First-principles data

polar orthorhombic (Pca21) HfO2 with Ca on 3.12% of the cation sites and Nb on 6.25% of the cation sites, stress-free, one quasi-random Hf29Nb2CaO64 cell, uniform polarization reversal with oxygen crossing the cation planes, through Pbcm by r2SCAN+rVV10 (remark: this method missed its lab check; real films switch at far lower fields) → intrinsic coercive field for forward switching, from the steepest slope of the energy path 17.6 MV/cm, ideal coercive field from the steepest point of the switching energy profile, backward 18.0 MV/cm
amorphous Al2O3 sandwiched between TiN(001) electrodes with 5.2 additional O atoms/nm², N atom (bonded to 6 Ti at 2.10 to 2.17 Å; 3.0 Å from the defect's centre; 2.1 Å into the electrode from the electrode's outer plane) at O on N's site (4.3 Å into the electrode from the electrode's outer plane) in a stack by PBEsol ΔSCF on r2SCAN geometries (remark: atoms' shifts narrowly missed their lab check; one small model of the interface; the stack has a lower, rebuilt form) → Fermi-level-referenced N 1s binding energy (calibrated with one measured line) 397.40 eV, N 1s core-electron binding energy (CEBE) minus its mean inside the electrode without the defect -0.10 eV, initial-state N 1s CLS vs. the mean electrode-interior line without the defect -0.08 eV, N 1s final-state shift vs. the mean peak position in the electrode interior in the absence of the defect -0.02 eV
CuBe [Pm-3m, cubic], pure shear stress on the (110) plane in the [001] direction by DFT (PBEsol) (remark: not checked against measurements; in r2SCAN an instability sets in before the peak) → engineering shear strain at peak shear stress 24.5 %
periclase (MgO), Li_Mg–N_O pair, charge -1, spin 1/2, about C4v symmetry, nucleus: O with 5 Mg at 2.04 to 2.08 Å and 1 Li at 2.17 Å, 3.03 Å from the atom with the most spin, mean of 4 alike by r2SCAN on HSE06 geometries (remark: in a test radical the isotropic part was over 25% off the all-electron value) → Fermi contact hyperfine coupling a_iso of ¹⁷O -5.49 MHz, anisotropic ¹⁷O hyperfine coupling constant b (A∥ = a + 2b) -3.28 MHz
C [Fd-3m, cubic], N_C–Si_C pair, charge 0, spin 1/2, about Cs symmetry, nucleus: C with 4 C at 1.48 to 1.55 Å, 1.48 Å from the atom with the most spin, mean of 2 alike by hybrid DFT (HSE06) → ¹³C hyperfine tensor eigenvalue with the smallest absolute value -24.4 MHz, ¹³C hyperfine tensor eigenvalue with the second-largest absolute value -26.9 MHz, largest-magnitude principal component of the carbon-13 HFC tensor -28.0 MHz, core-polarization correction to the ¹³C Fermi-contact hyperfine coupling 3.22 MHz
Pt2Si [I4/mmm, tetragonal], freestanding NW (wire axis ∥ [100], D = 0.77 nm), 12 atoms per unit cell, composition Pt8Si4 by RPBE on rescaled r2SCAN geometries → Fermi-level DOS per atom 0.699 states/(eV atom)
vacancy on the Ga site near the interface of SiO2 on both polar surfaces of GaN, 5.9 Å into the GaN from interface 1 (Ga-face (0001) GaN against SiO2), site bonded to 4 N by hybrid DFT (HSE06) (remark: one site in one model) → M_tot (spin) for charge state 0 3 Bohr magnetons, R_min(N-N) across the vacancy (charge 0) 3.42 Å, largest local magnetic moment by Hirshfeld analysis, on N, charge state 0 0.71 Bohr magnetons
a free-standing (001) film of 6 cation layers cut from monoclinic (P21/c) HfO2, 2×1 cell, bare, doped with 1 Ce for Hf per 53 Å² cell, dopants in the second cation layer by LDA on r2SCAN+rVV10 geometries (remark: not checked against measurements) → Ce incorporation energy per Ce (fluorite CeO2 in, monoclinic HfO2 out) 0.722 eV per Ce, dopant-induced shift in the vacuum-level step ΔE_vac (dopant side minus far side) -0.01 eV
hydroxyl-covered anatase TiO2(001) with a terminal OH density of 4.7 × 10¹⁴ cm⁻², N atom (bonded to 2 H and N, and to Ti of the surface; one of 2 alike) of intact adsorbed N2H4, surface concentration Γ = 0.78 nm⁻² by HSE06 ΔSCF on r2SCAN+rVV10 geometries (remark: not checked against measurements; the real surface's full reconstruction is left out) → ΔEB(N 1s) relative to N coordinated by 2 H and one N in N2H4 gas 0.73 eV
monoclinic ZrO2 [P21/c, monoclinic], N_i, net spin moment: 1 μB for charge -2, 0 μB for charge -3 by HISS (remark: one charge is never the lowest (negative U); this method missed its lab check) → (2−/3−) charge transition level above the VBM 3.58 eV, (2−/3−) charge transition level below the CBM 2.55 eV
zircon-type ZrSiO4, F_O–La_Zr pair, charge -1, spin 1/2, about Cs symmetry, nucleus: O with 1 Si at 1.62 Å and 2 Zr at 2.06 to 2.35 Å, 2.35 Å from the atom with the most spin by r2SCAN on HSE06 geometries (remark: this charge is never the stable one) → e²qQ/h for ¹⁷O -2.77 MHz, spin density integrated over the atom's Voronoi cell 0.011 electrons
α-cristobalite SiO2(101) with 4.9 Q³ silanols/nm², surface O atom (bonded to Si, and to Sn of the adsorbate; 0.3 Å below the adsorbate-free surface's top heavy atom) beside the adsorbed product of the step O-SnMe(NMe2)2* + O3 → O-Sn(NMe2)2(OOOMe)* (earlier: SnMe(NMe2)3 binds at O-H and loses NMe2 as HNMe2), surface concentration Γ = 0.61 nm⁻² by r2SCAN+rVV10 (remark: the product may have lower forms) → interatomic distance between bonded O and Si atoms 1.60 Å, interatomic distance of the O-Sn bond (substrate to adsorbate) 1.95 Å
W(110) without adsorbates, one impact of a neutral 50 eV Ar atom, incident along the normal, aimed at a point 0.1 Å from the middle of the widest gap between the top atoms, trajectory axis 1.57 Å from a surface-top W and 1.73 Å from another surface-top W, slab temperature 0 K by r2SCAN molecular dynamics (remark: one trajectory, not a mean) → final kinetic energy of the scattered Ar atom 9.25 eV, fraction of incident energy retained by the reflected Ar 18.5 %, θ_out of reflected Ar w.r.t. the surface normal 28 degrees, angular deflection of the scattered argon from its initial direction 152 degrees
monoclinic HfO2 [P21/c], Mg on Hf's site next to interstitial Li, charge -1, atom: Li with 5 O at 1.90 to 2.07 Å, 1 Mg at 2.30 Å and 1 Hf at 2.71 Å, part of the defect by r2SCAN ΔSCF (remark: such values missed their lab check, which had only other elements) → Li 1s BE shift referenced to the lithium-on-hafnium defect with charge -3 0.52 eV, initial-state Li 1s binding-energy shift with respect to the Li_Hf defect with charge -3 1.12 eV, Li 1s XPS shift due to final-state effects (referenced to lithium substituting for hafnium in the -3 charge state) -0.60 eV
Cl diffusion along the coincidence interface of Mo(001) with TiN(001), 8:9 heterointerface supercell, azimuthal angle 45°, misfit strain of -0.7% and -0.7% accommodated in TiN by DFT (r2SCAN) (remark: this method missed its lab check; an idealized interface) → Q ∥ [010] (incl. any defect formation) 2.58 eV, Q ∥ [-100] (incl. any defect formation) 2.58 eV, activation energy in the easiest direction minus the bulk value -0.49 eV, activation enthalpy of s·δ·Dgb relative to volume diffusion, lowest-energy direction -3.83 eV
amorphous InGaZnO_x (In/Ga/Zn molar ratio 2/3/1), In atom (bonded to 6 O at 2.13 to 2.37 Å), defect-free quenched configuration #8 by DFT (r2SCAN) (remark: such values missed their lab check, which had only other elements; a learned potential made the glass) → nuclear quadrupole interaction constant C_Q(¹¹⁵In) 167 MHz, asymmetry ηQ of the quadrupole coupling tensor 0.48
Ga2O3 with an amorphous structure, Ga atom (bonded to 5 O at 1.87 to 2.03 Å) (the higher in coupling of 2 such), defect-free quenched configuration #7 by DFT (r2SCAN) (remark: such values missed their lab check; a learned potential made the glass) → ⁷¹Ga quadrupolar coupling constant C_Q 19.6 MHz, asymmetry ηQ of the quadrupole coupling tensor 0.41
Al(N(CH3)2)2Cl* ⟶ Al(N(CH3)2)2* + Cl* over Al-terminated D023-ZrAl3(110) by harmonic transition-state theory on RPBE//rev-vdW-DF2 → log10(k1/s⁻¹), forward step, T = 200 °C 10.4, log10(k1/s⁻¹), forward step, T = 300 °C 10.9, log10(k1/s⁻¹), forward step, T = 400 °C 11.2, lg(k_rev/s⁻¹) at 300 °C, site-normalised, unit coverages 9.1, common logarithm of the reaction probability per molecule striking the surface from the gas at 300 °C 0.0
monoclinic HfO2(001) between Ti3AlC(001) electrodes, C atom (bonded to 5 Ti at 2.02 to 2.09 Å and 1 Al at 2.07 Å; bonded to the added Al; 2.1 Å into the electrode from the electrode's outer plane) at Al on Ti's site (in the electrode's outer plane) in a stack by LAK ΔSCF on r2SCAN geometries (remark: atoms' shifts narrowly missed their lab check; one small model of the interface; the stack's own moments are left out) → C 1s BE shift vs. the same atom without the defect 0.07 eV
gaseous Ga(SiH3)3, name: tris(silyl)gallium by binary-encounter-Bethe (BEB) theory on G0W0 levels//ωB97X-D3(BJ) (remark: not checked against measurements) → total electron ionization cross section at 70 eV 17.8 Å², total electron ionization cross section at 100 eV 16.5 Å², total electron ionization cross section at 200 eV 12.3 Å², total electron ionization cross section at 500 eV 7.02 Å², total electron ionization cross section at 1000 eV 4.26 Å²
IrO2 [P42/mnm, tetragonal], vacancy-mediated Y diffusion, substitutional on the Ir site, paired with an Ir vacancy, chemical potentials limited by the elemental phases or spontaneous vacancy formation, competing compounds neglected by RPBE on r2SCAN geometries (remark: the same calculation in r2SCAN missed its lab check; a structure wasn't relaxed in its final electronic state; diffusion in real samples may be far faster) → diffusion activation energy at the equilibrium vacancy concentration under Ir-rich conditions 6.19 eV, diffusion activation energy at the equilibrium vacancy concentration under O-rich conditions 4.36 eV
B on Si's site with added H near the interface of SiO2 on Si0.75Ge0.25(001) strained to Si, in the Si0.75Ge0.25, 3.5 Å away from interface 1 by HISS (remark: one site in one model; shallow levels aren't counted) → q (E_VBM ≤ EF ≤ E_CBM, Si0.75Ge0.25) 0.00 e
Si vacancy near the interface of nitrided SiO2 on the polar faces of 4H-SiC, 6.4 Å into the 4H-SiC from interface 2, the C face, (000-1), of 4H-SiC against nitrided SiO2, at a site bonded to 4 C by hybrid DFT (HSE06) (remark: one site in one model; a metastable level; the defect moves or rebonds away from this site; this method missed its lab check) → position of the +1/-1 charge transition level relative to the valence-band maximum of 4H-SiC 2.03 eV
interstitial O near the interface of SiO2 on Si3N4, 0.5 Å into the amorphous SiO2 from interface 2, bonded to 2 Si at charge +2, bonded to 2 Si at charge -2, Fermi level at the VBM of amorphous Si3N4, against O2 molecules by hybrid DFT (HSE06) (remark: one site in one model; its depth differs with its charge; not checked against measurements) → formation energy, charge state -2 3.43 eV